Simulation summary

With HSE, we obtain for Cu on Ga's site in wurtzite GaN (P63mc) (charge 0, spin 1, about Cs symmetry, nucleus: Ga with 4 N at 1.94 to 1.96 Å, 3.18 Å from the atom with the most spin) (remark: the isotropic part lacks core polarization) an isotropic ⁶⁹Ga hyperfine coupling a of -19.6 MHz and an axial ⁶⁹Ga hyperfine coupling b (A∥ = a + 2b) of 1.50 MHz.